alpha-quartz SiO$_2$, $\mathrm{Hf_{Si}}$-$\mathrm{H_{i}}$ associate, q = -1
functional: r2SCAN meta-GGA
Bader charge of one O atom 1.9 Å from the defect center: -1.44 e
Bader charge of one O atom 2.0 Å from the defect center: -1.47 e
Bader charge of one Si atom 2.2 Å from the defect center: 3.19 e
Bader charge of one O atom 2.6 Å from the defect center: -1.46 e
Bader charge on a single O atom at 2.7 Å from the defect centre, the lower of 2 distinct values there: -1.62 e
O QTAIM charge (single atom, 2.7 Å from the defect centre, higher-valued of 2 site types there): -1.46 e